First-principles data

According to r2SCAN+U, InV(PO4)2 (space group C2/m) has a P a-axis RMS displacement at 298 K of 0.063 angstrom, a root mean square displacement (RMSD) of P along the crystallographic b axis at 298 K of 0.061 angstrom, a root mean square atomic displacement (P, ∥ c, 298 K) of 0.066 angstrom, an O a-axis RMS displacement at 298 K of 0.082 angstrom, a root mean square displacement (RMSD) of O along the crystallographic b axis at 298 K of 0.084 angstrom and a root mean square atomic displacement (O, ∥ c, 298 K) of 0.079 angstrom. According to r2SCAN+rVV10, BaCaMgSbP (space group Cmc21) has a Ba a-axis RMS displacement at 298 K of 0.098 angstrom, a root mean square displacement (RMSD) of Ba along the crystallographic b axis at 298 K of 0.109 angstrom, a root mean square atomic displacement (Ba, ∥ c, 298 K) of 0.132 angstrom, a Ca a-axis RMS displacement at 298 K of 0.100 angstrom, a root mean square displacement (RMSD) of Ca along the crystallographic b axis at 298 K of 0.121 angstrom and a root mean square atomic displacement (Ca, ∥ c, 298 K) of 0.100 angstrom. According to r2SCAN+rVV10, MgHg2CdS4 (space group I-42m) has a root mean square atomic displacement (Mg, ∥ c, 298 K) of 0.126 angstrom, an rms thermal displacement of Mg atoms normal to the c axis at 298 K of 0.127 angstrom, a root mean square atomic displacement (Hg, ∥ c, 298 K) of 0.184 angstrom, an rms thermal displacement of Hg atoms normal to the c axis at 298 K of 0.174 angstrom, a root mean square atomic displacement (Cd, ∥ c, 298 K) of 0.142 angstrom and an rms thermal displacement of Cd atoms normal to the c axis at 298 K of 0.143 angstrom. At the r2SCAN+rVV10 level, BaAgBiS3 (space group P21/m) shows an Ag a-axis RMS displacement at 298 K of 0.164 angstrom, a root mean square displacement (RMSD) of Ag along the crystallographic b axis at 298 K of 0.142 angstrom, a root mean square atomic displacement (Ag, ∥ c, 298 K) of 0.123 angstrom, a Ba a-axis RMS displacement at 298 K of 0.118 angstrom, a root mean square displacement (RMSD) of Ba along the crystallographic b axis at 298 K of 0.093 angstrom and a root mean square atomic displacement (Ba, ∥ c, 298 K) of 0.111 angstrom. At the r2SCAN+rVV10 level, Sr7Bi3O2 (space group I4/mmm) shows a root mean square atomic displacement (Sr, ∥ c, 298 K) of 0.120 angstrom, an rms thermal displacement of Sr atoms normal to the c axis at 298 K of 0.109 angstrom, a root mean square atomic displacement (Bi, ∥ c, 298 K) of 0.103 angstrom, an rms thermal displacement of Bi atoms normal to the c axis at 298 K of 0.104 angstrom, a root mean square atomic displacement (O, ∥ c, 298 K) of 0.139 angstrom and an rms thermal displacement of O atoms normal to the c axis at 298 K of 0.091 angstrom. At the DFT-r2SCAN level, Na2Mg2AsP (space group P4mm) shows a root mean square atomic displacement (P, ∥ c, 298 K) of 0.099 angstrom and an rms thermal displacement of P atoms normal to the c axis at 298 K of 0.098 angstrom. According to r2SCAN+rVV10, ordered HfSe1.5S0.5 (space group Pmn21) has a Hf a-axis RMS displacement at 298 K of 0.080 angstrom, a root mean square displacement (RMSD) of Hf along the crystallographic b axis at 298 K of 0.084 angstrom, a root mean square atomic displacement (Hf, ∥ c, 298 K) of 0.116 angstrom, a Se a-axis RMS displacement at 298 K of 0.084 angstrom, a root mean square displacement (RMSD) of Se along the crystallographic b axis at 298 K of 0.090 angstrom and a root mean square atomic displacement (Se, ∥ c, 298 K) of 0.092 angstrom. According to r2SCAN+rVV10, SrMo2O5(SeO3)2 (space group P-1) has a Se a-axis RMS displacement at 298 K of 0.092 angstrom, a root mean square displacement (RMSD) of Se along the crystallographic b axis at 298 K of 0.083 angstrom, a root mean square atomic displacement (Se, ∥ c, 298 K) of 0.090 angstrom, an O a-axis RMS displacement at 298 K of 0.117 angstrom, a root mean square displacement (RMSD) of O along the crystallographic b axis at 298 K of 0.102 angstrom and a root mean square atomic displacement (O, ∥ c, 298 K) of 0.108 angstrom.